Computed values

HgGa4P4Se (space group #160), V_{Se}, in the growth that favours it most by r²SCAN with HSE06 band edges (remark: further charges may be stable) -> midgap formation energy 0.55 eV
antiperovskite Ca3BiN (space group Pm-3m), La on Ca's site, in the growth that favours it most by r²SCAN with HSE06 band edges -> midgap formation energy -0.37 eV
Mg2CdSe3 (space group #9), V_{Mg}, site 4a at 0 0.08 0, in the growth that favours it most by r²SCAN+rVV10 with HSE06 band edges -> midgap formation energy 1.80 eV
wurtzite CdTe (space group P63mc), I on Te's site, in the growth that favours it most by r²SCAN+rVV10 with HSE06 band edges -> midgap formation energy 0.12 eV
Cs3Al2Sb3 (space group #11), Al_{i}, in the growth that favours it most by r²SCAN+rVV10 with HSE06 band edges -> midgap formation energy 1.99 eV
SbAsTeSe2 (space group R3m), As vacancy, in the growth that favours it most by r²SCAN+rVV10 with HSE06 band edges -> midgap formation energy 0.03 eV
Mg2TeS (space group P3m1), S vacancy, in the growth that favours it most by r²SCAN+rVV10 with HSE06 band edges (remark: further charges may be stable) -> midgap formation energy 1.28 eV
YP5 (space group #11), O_{P}, site 4f at 0.29 0.53 0.4, in the growth that favours it most by r²SCAN with HSE06 band edges -> midgap formation energy 2.33 eV